{"compound": "Co1 Fe1", "space_group": "P-3m1, no. 164", "method": "PBEsol+SOC", "DOS within ~0.4 eV of E_F [states/eV per atom]": 0.824, "maximum site-projected spin moment [μ_B]": 2.652, "maximum absolute site-resolved orbital moment m_orb [μ_B]": 0.073, "experiment": "Co1 Fe1 (CuZn type, Pm-3m): ordered moment 3 μB (for Fe, ordered state)"}